Computed values

We ran BLYP on CaZn$_{2}$P$_{2}$ (P$\bar{3}$m1) (ε_[0001] = -1%, uniaxial) and found that its hole effective mass m$_{h}$* harmonically averaged over directions is 0.227 m₀, its E$_{strain}$ is 0.726 meV atom⁻¹ and its uniaxial stress (tension positive) is -1.142 GPa.

We ran DFT (PBE) on InB3N4 (P-43m) and found that its hole effective mass m$_{h}$* harmonically averaged over directions is 0.968 m₀.

When AlBN$_{2}$ (Cm) is calculated with DFT (PBE), the hole effective mass m$_{h}$* harmonically averaged over directions is 0.825 m₀ and the alloy formation enthalpy from the P63mc parent compounds AlN and BN is 333.0 meV atom⁻¹.

When YScInN3 (I4mm) is calculated with DFT (PBE), the hole effective mass m$_{h}$* harmonically averaged over directions is 0.379 m₀.

We ran WC on HT-LiCoO2 (ε_biax = -3% in the (10-10) plane, all other strains zero) (remark: doubtful) and found that its hole effective mass m$_{h}$* harmonically averaged over directions is 3.550 m₀.

When ZnO (F-43m) (-1.2% uniaxial strain along [110]) is calculated with PBE+D3(BJ), the hole effective mass m$_{h}$* harmonically averaged over directions is 0.353 m₀, the E$_{strain}$ is 0.642 meV atom⁻¹ and the uniaxial stress (tension positive) is -1.304 GPa. As measured, unstrained ZnO (P63mc) has a hole mass of 0.59 m_e (overall value).

When cotunnite-type BaBr$_{2}$ is calculated with SCAN (remark: doubtful), the hole effective mass m$_{h}$* harmonically averaged over directions is 1.156 m₀.

When TiSiC$_{2}$ (P$\bar{4}$m2) is calculated with DFT (PBEsol), the hole effective mass m$_{h}$* harmonically averaged over directions is 1.182 m₀, the Hill shear modulus is 57.25 GPa, the Hill-averaged Young's modulus is 156.0 GPa, the C$_{11}$ is 357.8 GPa and the C$_{12}$ is 67.35 GPa.

We ran DFT-LDA on ZrO2 (P42/nmc) (+2% uniaxial strain along [110]) (remark: doubtful) and found that its hole effective mass m$_{h}$* harmonically averaged over directions is 1.391 m₀.

We ran DFT (PBE) on ScInN$_{2}$ (R$\bar{3}$m) (+5.4% shear deformation between [0001] and [1$\bar{1}$00]) (remark: doubtful) and found that its hole effective mass m$_{h}$* harmonically averaged over directions is 0.415 m₀.

When TiSi$_{3}$C$_{4}$ (P$\bar{4}$m2) ((001) plane strained biaxially by +2%, remaining dimensions unchanged) is calculated with DFT (PBE), the hole effective mass m$_{h}$* harmonically averaged over directions is 0.670 m₀, the E$_{strain}$ is 11.66 meV atom⁻¹ and the average in-plane stress (σ$_{xx}$ + σ$_{yy}$)/2 (tensile > 0) is 8.402 GPa.

We ran DFT-LDA on cubic BAs and found that its hole effective mass m$_{h}$* harmonically averaged over directions is 0.234 m₀.

We ran DFT (PBE) on hexagonal Li$_{3}$P (+2% isotropic strain within the (11$\bar{2}$0) plane) and found that its hole effective mass m$_{h}$* harmonically averaged over directions is 0.586 m₀.

When hexagonal Na$_{3}$Sb is calculated with DFT (r2SCAN), the hole effective mass m$_{h}$* harmonically averaged over directions is 0.353 m₀.

We ran GLLB-SC on YGaN$_{2}$ (P3m1) (-2% isotropic strain within the (0001) plane) and found that its hole effective mass m$_{h}$* harmonically averaged over directions is 2.874 m₀.

We ran DFT (PBEsol) on AlBAs$_{2}$ (R3m) and found that its hole effective mass m$_{h}$* harmonically averaged over directions is 0.219 m₀, its Hill shear modulus is 59.45 GPa, its Hill-averaged Young's modulus is 146.3 GPa, its C$_{11}$ is 165.7 GPa and its C$_{12}$ is 42.59 GPa.

We ran DFT (r2SCAN) on hexagonal La$_{2}$O$_{2}$S and found that its hole effective mass m$_{h}$* harmonically averaged over directions is 1.584 m₀.

We ran DFT (r2SCAN) on InAlP$_{2}$ (P$\bar{4}$m2) and found that its hole effective mass m$_{h}$* harmonically averaged over directions is 0.277 m₀.

When MgCd2Se3 (I-4m2) is calculated with DFT (r2SCAN), the hole effective mass m$_{h}$* harmonically averaged over directions is 0.350 m₀.

When AgNO$_{3}$ (R$\bar{3}$c) is calculated with GLLB-SC, the hole effective mass m$_{h}$* harmonically averaged over directions is 2.371 m₀.

When rock-salt BaSe (ε_[110] = -0.5%, uniaxial) is calculated with DFT (PBEsol), the hole effective mass m$_{h}$* harmonically averaged over directions is 0.449 m₀, the E$_{strain}$ is 0.155 meV atom⁻¹ and the uniaxial stress (tension positive) is -0.237 GPa.

We ran DFT (PBEsol) on K2PdBr4 (P4/mmm) (+3% uniaxial strain along [001], other dimensions held) (remark: doubtful) and found that its hole effective mass m$_{h}$* harmonically averaged over directions is 3.587 m₀.

When dolomite (CaMgC$_{2}$O$_{6}$) (-1% isotropic strain within the (0001) plane) is calculated with DFT (PBEsol) (remark: doubtful), the hole effective mass m$_{h}$* harmonically averaged over directions is 3.901 m₀.

When zinc-blende CdTe (F-43m) is calculated with DFT (PBEsol), the hole effective mass m$_{h}$* harmonically averaged over directions is 0.136 m₀. When it is measured, the hole mass is 0.63 m_e.